{"compound": "InGeS", "space_group": "P3m1", "system": "(0001) surface", "method": "r2SCAN+rVV10", "surface energy σ [J m⁻²]": 0.13}
{"compound": "AlWO₄", "space_group": "No. 12", "system": "(201̄) surface plane", "method": "r2SCAN+U+rVV10", "surface energy σ [J m⁻²]": 1.22}
{"compound": "Be₄ZnSiC₄", "space_group": "No. 115", "system": "(110) surface plane", "method": "r2SCAN", "surface energy σ [J m⁻²]": 0.98}
{"compound": "CdGa₄As₄S", "space_group": "No. 160", "system": "(112̄6) surface plane", "method": "r2SCAN", "remark": "may be polar", "surface energy σ [J m⁻²]": 0.89}
{"compound": "K₂ZnV₂O₇", "space_group": "No. 136", "system": "(001) surface plane", "method": "r2SCAN+U", "surface energy σ [J m⁻²]": 0.41}
{"compound": "ordered Ta₀.₅Nb₀.₅C", "space_group": "No. 194", "system": "(101̄0) surface plane", "method": "r2SCAN", "surface energy σ [J m⁻²]": 2.49}
{"compound": "LuMgFeO4", "space_group": "R3m", "system": "(10-11) surface", "method": "r2SCAN+U", "remark": "may be polar", "surface energy σ [J m⁻²]": 1.23}
{"compound": "LuCu₆Ta₇O₂₂", "space_group": "No. 13", "system": "(111̄) surface plane", "method": "r2SCAN+U", "surface energy σ [J m⁻²]": 1.16}
{"compound": "Pt₅Si₃", "space_group": "No. 55", "system": "(110) surface plane", "method": "r2SCAN", "remark": "perhaps lowered by a distortion", "surface energy σ [J m⁻²]": 1.27}
{"compound": "CsFeF₆", "space_group": "No. 148", "system": "(415̄0) surface plane", "method": "r2SCAN+U", "remark": "perhaps lowered by a distortion", "surface energy σ [J m⁻²]": 0.11}
{"compound": "Zr4N3", "space_group": "I4/mmm", "system": "(100) surface", "method": "r2SCAN", "surface energy σ [J m⁻²]": 1.59}
{"compound": "IrTaO₄", "space_group": "No. 113", "system": "(211) surface plane", "method": "r2SCAN", "remark": "may be polar", "surface energy σ [J m⁻²]": 1.70}
{"compound": "MgMnB₄", "space_group": "No. 55", "system": "(101) surface plane", "method": "r2SCAN", "surface energy σ [J m⁻²]": 2.37}
{"compound": "AgO", "space_group": "No. 13", "system": "(011) surface plane", "method": "r2SCAN", "surface energy σ [J m⁻²]": 0.65}
{"compound": "CaMnAlF7", "space_group": "P2/m", "system": "(011) surface", "method": "r2SCAN+U", "surface energy σ [J m⁻²]": 0.47}
{"compound": "(SF₃)(BF₄)", "space_group": "No. 198", "system": "(201) surface plane", "method": "r2SCAN+rVV10", "remark": "perhaps lowered by a distortion", "surface energy σ [J m⁻²]": 0.16}
{"compound": "CsAlSeS", "space_group": "No. 9", "system": "(110) surface plane", "method": "r2SCAN", "surface energy σ [J m⁻²]": 0.14}
{"compound": "MgHfS3", "space_group": "R3c", "system": "(01-12) surface", "method": "r2SCAN", "surface energy σ [J m⁻²]": 0.65}
{"compound": "SrLa₄Pb₂GeBi", "space_group": "No. 12", "system": "(010) surface plane", "method": "r2SCAN", "surface energy σ [J m⁻²]": 0.85}
{"compound": "BaCuAg", "space_group": "No. 187", "system": "(101̄2) surface plane", "method": "r2SCAN", "surface energy σ [J m⁻²]": 0.69}
{"compound": "MnRuSn", "space_group": "Pnma", "system": "(012) surface", "method": "r2SCAN", "surface energy σ [J m⁻²]": 1.31}
{"compound": "(C₂H₆)(CH₄)(HCl)₂(PCl₂F)", "space_group": "No. 1", "system": "(001) surface plane", "method": "r2SCAN+rVV10", "remark": "perhaps lowered by a distortion", "surface energy σ [J m⁻²]": 0.09}
{"compound": "ordered CdTe₀.₈₇₅Se₀.₁₂₅", "space_group": "No. 216", "system": "(110) surface plane, alternative termination", "method": "r2SCAN+rVV10", "surface energy σ [J m⁻²]": 0.46}
{"compound": "KHTe", "space_group": "Pbca", "system": "(011) surface", "method": "r2SCAN+rVV10", "surface energy σ [J m⁻²]": 0.21}
{"compound": "Cd4Te3Se", "space_group": "Pmm2", "system": "(010) surface", "method": "r2SCAN+rVV10", "surface energy σ [J m⁻²]": 0.38}
{"compound": "Si₁₂C₁₃P", "space_group": "No. 82", "system": "(100) surface plane", "method": "r2SCAN", "surface energy σ [J m⁻²]": 2.99}
{"compound": "RuP₄", "space_group": "No. 14", "system": "(121) surface plane", "method": "r2SCAN", "surface energy σ [J m⁻²]": 1.17}
{"compound": "Li₂Ge₃B₁₂", "space_group": "No. 131", "system": "(301) surface plane", "method": "r2SCAN", "surface energy σ [J m⁻²]": 1.49}
{"compound": "RuO2", "space_group": "Pa-3", "system": "(211) surface", "method": "r2SCAN", "surface energy σ [J m⁻²]": 1.74}
{"compound": "ScIn4S7", "space_group": "C2/m", "system": "(001) surface", "method": "r2SCAN+rVV10", "surface energy σ [J m⁻²]": 0.43}
{"compound": "VMn2Co3Ge3", "space_group": "Amm2", "system": "(102) surface", "method": "r2SCAN", "surface energy σ [J m⁻²]": 1.61}
{"compound": "GaSiS", "space_group": "No. 166", "system": "(0001) surface plane", "method": "r2SCAN+D4", "surface energy σ [J m⁻²]": 0.12}